{"compound": "antipolar orthorhombic (Pbca) ZrO2 with Cd on 3.12% of the cation sites and compensating vacancies on 1.56% of the O sites", "system": "stress-free, one quasi-random Zr31CdO63 cell", "method": "r²SCAN+rVV10", "remark": "not checked against measurements", "calculated band gap (counting any defect levels) [eV]": 3.68}